First-principles data

Q: What does PBEsol+U+SOC give for a film, in (10-10) orientation, of GdPdSb (around 8 angstroms thick, outermost palladium swapped out for platinum)?
A: The net magnetic moment μ is 2.41 μB/atom.

Q: What does r2SCAN+rVV10+SOC give for Sr2CoPdN (space group P4/mmm, #123)?
A: The average DOS within approximately ±0.4 eV of the Fermi level is 0.427 states/eV per atom.

Q: What does DFT-LDA give for Ti4ZnGa11 (space group P4mm, #99)?
A: The average DOS within approximately ±0.4 eV of the Fermi level is 0.320 states/eV per atom.

Task: estimate the v2-sregTM result for VAs4 (space group C2/c, #15).
Answer: average DOS within approximately ±0.4 eV of the Fermi level 0.491 states/eV per atom

Task: estimate the DFT (r2SCAN) result for a neutral Pd vacancy (next to 1 Au, 8 Pd and 3 Sn) in Pd8AuSn2 (space group Immm) (33-atom cell).
Answer: mean radial shift ⟨Δr⟩ of the defect's first neighbours (negative if inward) -0.042 Å and largest host-atom relaxation distance 0.110 Å

Task: estimate the MACE-MPA-0 (machine-learned potential) result for Ga3P2As (space group C2/m, #12).
Answer: V/N 21.7 Å³ per atom

Task: estimate the hybrid DFT (HSE06) result for Sc3Se2S (space group Immm, #71) (remark: doubtful: it includes the strain energy of another functional's geometry).
Answer: formation energy -1.85 eV atom⁻¹

Task: estimate the DFT (r2SCAN) result for a neutral vacant yttrium site (site 2 of 2) in Y3AgGa12 (space group P4/mmm, #123) (32-atom supercell).
Answer: mean radial shift ⟨Δr⟩ of the defect's first neighbours (negative if inward) -0.181 Å and largest host-atom relaxation distance 0.676 Å

Q: What does HSE12s give for a (100)-oriented surface of Pt2Ni5Ga2 (space group C2/m, #12) (10.5 Å slab)?
A: The calculated VBM–CBM gap is 0.00 eV.

Q: What does r2SCAN+rVV10 give for a (10-10)-oriented surface of Fe2Co3Ge (space group P-3m1, #164) (10.3 Å slab)?
A: The net magnetic moment μ is 1.82 μB/atom.

Q: What does hybrid DFT (HSE06) give for a (10-11)-oriented surface of SrTiO3 (space group R-3, #148) (8.9 Å slab)?
A: The electron affinity is 0.87 eV.
As measured, SrTiO3 (Pm-3m) has an electron affinity of 3.9 eV.

Task: estimate the hybrid DFT (HSE06) result for a neutral vacant silver site in AgCuPS4 (space group I-4, #82) (35-site supercell, all Δμ = 0 relative to the elemental phases) (remark: doubtful: it includes the strain energy of another functional's geometry).
Answer: E_f 1.55 eV

Task: estimate the MS-PBEl result for Ta3Ru4Al (space group P4/mmm, #123) (remark: doubtful: it includes the strain energy of another functional's geometry).
Answer: formation energy -0.52 eV atom⁻¹

Task: estimate the r2SCAN+D3(BJ)-ATM result for a neutral vacant titanium site (site 1 of 3) in Ti3GeO8 (space group P2, #3) (24-site supercell, all Δμ = 0 relative to the elemental phases) (remark: doubtful: it includes the strain energy of another functional's geometry).
Answer: E_f 16.25 eV

Q: What does BEEF-vdW give for a (001)-oriented surface of MoCo8 (space group I4/mmm, #139) (5.2 Å slab) (remark: doubtful)?
A: The average DOS within approximately ±0.2 eV of the Fermi level is 1.629 states/eV per atom, the spin polarization P close to the Fermi level is -69.54 % and the largest atomic spin magnetic moment is 1.691 μ_B.

Task: estimate the DFT (r2SCAN) result for iodine substituting for sulfur (site 1 of 2) in Sn4AsSeS2 (space group P2/m, #10) (substitution level 1/8) (remark: doubtful: the cells may differ in a second way, such as a distortion that only some of them made, so their differences needn't come from the stated change).
Answer: cell length a 7.354 Å, unit-cell parameter b 4.157 Å, c lattice constant 7.280 Å and lattice volume change on a per-atom basis 5.785 %

Q: What does r2SCAN-L give for the (010) surface of V4Rh (space group C2/m) (8.3 Å film) (remark: doubtful: it includes the strain energy of another functional's geometry)?
A: The γ_surf is 2.63 J/m².

Q: What does GFN1-xTB (tight binding) give for Ga3B15P16O2 (space group Cm, #8) (mid pair)?
A: The average DOS within approximately ±0.4 eV of the Fermi level is 0.078 states/eV per atom.

Q: What does DFT (r2SCAN) give for a (010)-oriented surface of YRh2Bi2 (space group Pmmn, #59) (9.5 Å slab)?
A: The average DOS within approximately ±0.2 eV of the Fermi level is 0.525 states/eV per atom.

Q: What does DD-PBE0 give for silver substituting for germanium in Zr3GeO8 (space group I-42m, #121) (substitution level 1/4)?
A: The calculated ε(lowest unoccupied) − ε(highest occupied) is 2.589 eV, the net magnetic moment of the simulation cell (spin only) is 1 μ_B and the largest atomic spin magnetic moment is 0.580 μ_B.

Task: estimate the DFT (r2SCAN) result for a neutral Hf vacancy in HfCoNi4 (space group F-43m) (24-atom cell).
Answer: average DOS within approximately ±0.4 eV of the Fermi level 0.907 states/eV per atom, spin polarization P close to the Fermi level -52.92 %, net magnetic moment of the simulation cell (spin only) 13.99 μ_B and largest atomic spin magnetic moment 2.099 μ_B

Q: What does hybrid DFT (HSE06) give for the (100) surface of Cs2MnF2Cl4 (space group I4/mmm) (6.9 Å film)?
A: The electron affinity is 5.25 eV.

Task: estimate the r2SCAN+D3(BJ)+SOC result for AgHg2InS4 (space group Cm, #8) (remark: doubtful: it includes the strain energy of another functional's geometry).
Answer: formation energy -0.43 eV atom⁻¹

Q: What does DFT (PBEsol) give for W substituting for Ti (site 3 of 3) in Ti5B6 (space group Cmmm) (1 in 20) (remark: doubtful: the average over energy may be far from the value at the Fermi level itself, and can even change the other way)?
A: The average DOS within approximately ±0.4 eV of the Fermi level is 0.434 states/eV per atom.

Q: What does HSE06+D3(BJ) give for a neutral tin-on-tantalum antisite defect in TaSnSSe3 (space group P3m1, #156) (24-site supercell, all Δμ = 0 relative to the elemental phases) (remark: doubtful: it includes the strain energy of another functional's geometry)?
A: The E_f is 1.02 eV.

Task: estimate the r2SCAN+D3(BJ) result for a sheet of Sn4GeS5Se5 (space group Cm) (1 layer).
Answer: calculated smallest direct gap 0.971 eV

Task: estimate the PET-OMat-S (machine-learned potential) result for CaAu4Ag2 (space group I4/mmm, #139).
Answer: min. optical phonon freq. at Γ (imag. as negative) 39.63 cm-1

Q: What does hybrid DFT (HSE06) give for sulfur substituting for phosphorus (next to 6 Ru and 3 Ti) in TiRuP (space group P31m, #157) (substitution level 1/9)?
A: The energy of substitution is 1.30 eV.

Q: What does HSE06+D3 give for AgGaP2Se4S2 (space group C2, #5)?
A: The median optical transition energy is 6.152 eV and the energy relative to the composition-weighted average of AgGaP2S6 and AgGaP2Se6 in their C2 forms is 3.081 meV per atom.

Task: estimate the DFT (r2SCAN) result for Sc5Co (space group C2/m, #12).
Answer: cell length a 11.08 Å, unit-cell parameter b 3.275 Å, c lattice constant 7.682 Å, ρ 3.645 g/cm3, avg. NN distance r_NN 2.764 Å and cell angle beta (conventional cell) 111.9 degrees

Q: What does DFT (r2SCAN) give for In6Al2N4AsP3 (space group Cm, #8)?
A: The V/N is 21.1 Å³ per atom.

Task: estimate the hybrid DFT (HSE06) result for Ta4NbC4 (space group I4/m, #87).
Answer: average DOS within approximately ±0.2 eV of the Fermi level 0.279 states/eV per atom